[HISS] Ir3Ti4, (10-10) slab, around 13 angstroms thick, outermost titanium swapped out for hafnium: work function = 3.5 eV